Computed values

1. WC-type MoC, biaxially strained by +1% in the (0001) plane: r²SCAN strain normal to the (0001) plane -0.386 %
2. rhombohedral ordered IrPTe$_{0.75}$S$_{0.25}$ (No. 146), biaxially strained by +3% in the (0001) plane: HSE06 strain normal to the (0001) plane -2.118 %
3. rhombohedral LaK$_{2}$RbBr$_{6}$ (No. 146), biaxially strained by -1% in the (0001) plane: r²SCAN strain normal to the (0001) plane 1.456 %
4. hexagonal TlYSe$_{2}$ (No. 194), biaxially strained by +2% in the (0001) plane: r²SCAN strain normal to the (0001) plane -1.417 %
5. rhombohedral ordered In$_{0.8}$Ga$_{0.2}$P$_{0.4}$Sb$_{0.6}$ (No. 160), biaxially strained by +2.4% in the (0001) plane: r²SCAN strain normal to the (0001) plane -1.263 %
6. trigonal ordered TiMoSe$_{2.5}$Te$_{1.5}$ (No. 156), biaxially strained by +1% in the (0001) plane: r2SCAN+rVV10 strain normal to the (0001) plane -0.553 %
7. rhombohedral Mo$_{2}$Si$_{3}$C$_{5}$ (No. 160), biaxially strained by -1% in the (0001) plane: r²SCAN strain normal to the (0001) plane 0.517 %
8. hexagonal Ga$_{2}$CuAgO$_{4}$ (No. 187), biaxially strained by -3.6% in the (0001) plane: HSE06 strain normal to the (0001) plane 1.330 %
9. As2SSe2 (R-3m), +1.5% biaxial strain in the (0001) plane: r2SCAN+D3(BJ) strain normal to the (0001) plane -1.331 %
10. trigonal Al$_{6}$As$_{5}$Sb (No. 156), biaxially strained by -3% in the (0001) plane: r²SCAN strain normal to the (0001) plane 1.520 %
11. MoN2 (P-6m2), -3% biaxial strain in the (0001) plane: r²SCAN strain normal to the (0001) plane 1.206 %
12. β-Si$_{3}$N$_{4}$ (No. 176), biaxially strained by +1% in the (0001) plane: r²SCAN strain normal to the (0001) plane -0.374 %